DFT results

1. NaCuI2 (P3m1, #156), (11-20) facet: the study of adsorption in HSE06 (starting from r2SCAN's structures) CO adsorption energy (HSE06) -0.44 eV